DFT results

Compound & Symmetry & Theory & Result \\
\hline
CsCuTiSe3 & P21/m, no. 11 & r²SCAN+rVV10 & CBM effective mass 1.20 m₀ \\
LiSbAt4 & C2/m, no. 12 & r²SCAN+rVV10 shifted to the HSE06 gap & calculated E_onset − Eg 0.29 eV; photon energy hν at the 10 per micron onset of direct absorption 2.07 eV; α_dir(589 nm) 12 per μm; theoretical maximum power conversion efficiency of a 0.5 μm thick solar cell from direct absorption 23.4 % \\